Simulation summary

Q: What does r2SCAN+rVV10 give for Rb2TiSeS2 (space group Cmcm)?
A: The magnitude of the Ti quadrupole coupling constant is 13.8 MHz, the highest-frequency Ti NQR line is 2.84 MHz, the Vzz at the Se nucleus is -0.26 ×10²¹ V/m², the quadrupole asymmetry parameter for selenium is 0.42, the Vzz at the S nucleus is -1.94 ×10²¹ V/m² and the quadrupole asymmetry parameter for sulfur is 0.85.

Task: estimate the r2SCAN result for magnesium metagermanate (MgGeO3) (space group Pmma).
Answer: magnitude of the Ge quadrupole coupling constant 37.3 MHz and highest-frequency Ge NQR line 5.96 MHz

Q: What does r2SCAN+U give for LiHf2VF11 (space group C2/m)?
A: The magnitude of the Hf quadrupole coupling constant is 1575 MHz, the highest-frequency Hf NQR line is 334 MHz, the Vzz at the V nucleus is 0.68 ×10²¹ V/m², the quadrupole asymmetry parameter for vanadium is 0.91, the magnitude of the V quadrupole coupling constant is 0.856 MHz and the highest-frequency V NQR line is 0.167 MHz.

Task: estimate the r2SCAN result for CaMgIn (space group P4/nmm).
Answer: magnitude of the Mg quadrupole coupling constant 2.70 MHz, highest-frequency Mg NQR line 0.809 MHz, Vzz at the In nucleus -5.95 ×10²¹ V/m², quadrupole asymmetry parameter for indium 0.00, magnitude of the In quadrupole coupling constant 111 MHz and highest-frequency In NQR line 18.5 MHz

Q: What does r2SCAN give for silver tetracyanoborate (AgBC4N4) (space group P-43m)?
A: The magnitude of the N quadrupole coupling constant is 3.62 MHz and the highest-frequency N NQR line is 2.72 MHz.

Task: estimate the r2SCAN result for SrCrO4 (space group Cmcm).
Answer: magnitude of the Cr quadrupole coupling constant 2.56 MHz and highest-frequency Cr NQR line 1.32 MHz

Q: What does r2SCAN give for PdAu2Zn (space group I4/mmm)?
A: The magnitude of the Zn quadrupole coupling constant is 0.538 MHz and the highest-frequency Zn NQR line is 0.161 MHz.

Q: What does r2SCAN+rVV10 give for C9H6INO (space group P2_1/c)?
A: The magnitude of the N quadrupole coupling constant is 1.73 MHz, the highest-frequency N NQR line is 1.48 MHz, the Vzz at the I nucleus is 123 ×10²¹ V/m², the quadrupole asymmetry parameter for iodine is 0.18, the magnitude of the I quadrupole coupling constant is 2054 MHz and the highest-frequency I NQR line is 612 MHz.

Q: What does r2SCAN+U+rVV10 give for Co(O2)F2 (space group P2/c)?
A: The magnitude of the O quadrupole coupling constant is 8.85 MHz, the highest-frequency O NQR line is 2.66 MHz, the Vzz at the F nucleus is -3.85 ×10²¹ V/m² and the quadrupole asymmetry parameter for fluorine is 0.02.

Task: estimate the r2SCAN result for Sr4N2BrCl (space group R-3m).
Answer: magnitude of the Br quadrupole coupling constant 55.0 MHz, highest-frequency Br NQR line 27.5 MHz, Vzz at the Cl nucleus 1.55 ×10²¹ V/m², quadrupole asymmetry parameter for chlorine 0.00, magnitude of the Cl quadrupole coupling constant 3.05 MHz and highest-frequency Cl NQR line 1.53 MHz

Task: estimate the r2SCAN result for Ni2Pd8Al (space group C2/m).
Answer: magnitude of the Al quadrupole coupling constant 2.71 MHz and highest-frequency Al NQR line 0.798 MHz

Task: estimate the r2SCAN+U result for ZnNiVO(PO4)2 (space group Pnma).
Answer: magnitude of the Ni quadrupole coupling constant 13.6 MHz, highest-frequency Ni NQR line 7.21 MHz, Vzz at the V nucleus 3.80 ×10²¹ V/m², quadrupole asymmetry parameter for vanadium 0.06, magnitude of the V quadrupole coupling constant 4.78 MHz and highest-frequency V NQR line 1.02 MHz

Task: estimate the r2SCAN result for Ta2NbCr (space group P4/mmm).
Answer: magnitude of the Nb quadrupole coupling constant 8.84 MHz, highest-frequency Nb NQR line 1.47 MHz, Vzz at the Cr nucleus -0.85 ×10²¹ V/m², quadrupole asymmetry parameter for chromium 0.00, magnitude of the Cr quadrupole coupling constant 3.08 MHz and highest-frequency Cr NQR line 1.54 MHz

Task: estimate the r2SCAN result for Pu4Sb2AsN2 (space group C2/m).
Answer: magnitude of the As quadrupole coupling constant 114 MHz, highest-frequency As NQR line 57.2 MHz, Vzz at the N nucleus -0.36 ×10²¹ V/m², quadrupole asymmetry parameter for nitrogen 0.37, magnitude of the N quadrupole coupling constant 0.178 MHz and highest-frequency N NQR line 0.151 MHz

Q: What does r2SCAN give for Ti2GaN MAX phase?
A: The magnitude of the Ga quadrupole coupling constant is 60.6 MHz, the highest-frequency Ga NQR line is 30.3 MHz, the Vzz at the N nucleus is 0.16 ×10²¹ V/m², the quadrupole asymmetry parameter for nitrogen is 0.00, the magnitude of the N quadrupole coupling constant is 0.081 MHz and the highest-frequency N NQR line is 0.061 MHz.

Q: What does r2SCAN give for HfZn2Si (space group P4/mmm)?
A: The magnitude of the Zn quadrupole coupling constant is 13.8 MHz, the highest-frequency Zn NQR line is 3.69 MHz, the Vzz at the Si nucleus is 5.70 ×10²¹ V/m² and the quadrupole asymmetry parameter for silicon is 0.00.

Task: estimate the r2SCAN result for alpha-BaCaAlF7.
Answer: magnitude of the Al quadrupole coupling constant 1.05 MHz and highest-frequency Al NQR line 0.293 MHz

Task: estimate the r2SCAN result for ScHfFeCo (space group P4mm).
Answer: magnitude of the Co quadrupole coupling constant 16.2 MHz and highest-frequency Co NQR line 3.47 MHz

Task: estimate the r2SCAN result for GdMoO4F (space group P21/c).
Answer: magnitude of the Mo quadrupole coupling constant 2.91 MHz, highest-frequency Mo NQR line 0.801 MHz, Vzz at the F nucleus -2.45 ×10²¹ V/m² and quadrupole asymmetry parameter for fluorine 0.87

Task: estimate the r2SCAN result for CsLiThO3 (space group Cmcm).
Answer: magnitude of the Li quadrupole coupling constant 0.176 MHz, highest-frequency Li NQR line 0.094 MHz, Vzz at the Th nucleus 63.2 ×10²¹ V/m², quadrupole asymmetry parameter for thorium 0.44, magnitude of the Th quadrupole coupling constant 4755 MHz and highest-frequency Th NQR line 1377 MHz

Q: What does r2SCAN give for SrAlO(BO3) (space group Pccn)?
A: The magnitude of the Al quadrupole coupling constant is 8.96 MHz, the highest-frequency Al NQR line is 2.60 MHz, the Vzz at the B nucleus is 2.61 ×10²¹ V/m², the quadrupole asymmetry parameter for boron is 0.19, the magnitude of the B quadrupole coupling constant is 2.57 MHz and the highest-frequency B NQR line is 1.29 MHz.

Task: estimate the r2SCAN result for Y3Co2Pd (space group P4/mmm).
Answer: magnitude of the Pd quadrupole coupling constant 70.2 MHz and highest-frequency Pd NQR line 21.1 MHz

Task: estimate the r2SCAN result for TiCoIn (space group P-62m).
Answer: magnitude of the In quadrupole coupling constant 176 MHz and highest-frequency In NQR line 28.8 MHz

Q: What does r2SCAN give for CsTaMoO6 (space group Imma)?
A: The magnitude of the Ta quadrupole coupling constant is 1127 MHz, the highest-frequency Ta NQR line is 233 MHz, the Vzz at the Mo nucleus is 5.91 ×10²¹ V/m², the quadrupole asymmetry parameter for molybdenum is 0.59, the magnitude of the Mo quadrupole coupling constant is 3.14 MHz and the highest-frequency Mo NQR line is 0.890 MHz.

Task: estimate the r2SCAN+U result for CuCoAlO4 (space group P4_122).
Answer: magnitude of the Co quadrupole coupling constant 17.3 MHz, highest-frequency Co NQR line 3.57 MHz, Vzz at the Al nucleus -0.60 ×10²¹ V/m², quadrupole asymmetry parameter for aluminum 0.32, magnitude of the Al quadrupole coupling constant 2.13 MHz and highest-frequency Al NQR line 0.627 MHz

Q: What does r2SCAN+rVV10 give for CuV2Te4 (space group Fd-3m)?
A: The magnitude of the V quadrupole coupling constant is 5.02 MHz, the highest-frequency V NQR line is 0.986 MHz, the Vzz at the Te nucleus is -3.97 ×10²¹ V/m² and the quadrupole asymmetry parameter for tellurium is 0.05.

Q: What does r2SCAN give for Sr3PdCu (space group P2_1/m)?
A: The magnitude of the Cu quadrupole coupling constant is 19.0 MHz and the highest-frequency Cu NQR line is 9.62 MHz.

Task: estimate the r2SCAN result for SrMg2Ge2 (space group I4/mmm).
Answer: magnitude of the Mg quadrupole coupling constant 1.19 MHz, highest-frequency Mg NQR line 0.356 MHz, Vzz at the Ge nucleus 11.1 ×10²¹ V/m², quadrupole asymmetry parameter for germanium 0.00, magnitude of the Ge quadrupole coupling constant 52.8 MHz and highest-frequency Ge NQR line 8.80 MHz

Q: What does r2SCAN give for Zr2Fe3Ga4 (space group Fmmm)?
A: The magnitude of the Ga quadrupole coupling constant is 28.9 MHz and the highest-frequency Ga NQR line is 15.4 MHz.

Q: What does r2SCAN+U give for Sr2La2CuMnO8 (space group Pmmm)?
A: The magnitude of the La quadrupole coupling constant is 56.6 MHz, the highest-frequency La NQR line is 12.1 MHz, the Vzz at the Cu nucleus is -13.4 ×10²¹ V/m², the quadrupole asymmetry parameter for copper is 0.25, the magnitude of the Cu quadrupole coupling constant is 71.2 MHz and the highest-frequency Cu NQR line is 35.9 MHz.

Q: What does r2SCAN give for BiSc2TaO8 (space group Cmmm)?
A: The magnitude of the Sc quadrupole coupling constant is 12.7 MHz, the highest-frequency Sc NQR line is 2.73 MHz, the Vzz at the Ta nucleus is 24.7 ×10²¹ V/m², the quadrupole asymmetry parameter for tantalum is 0.56, the magnitude of the Ta quadrupole coupling constant is 1892 MHz and the highest-frequency Ta NQR line is 392 MHz.

Q: What does r2SCAN give for PrPdGa (space group Pnma)?
A: The magnitude of the Ga quadrupole coupling constant is 19.9 MHz and the highest-frequency Ga NQR line is 10.3 MHz.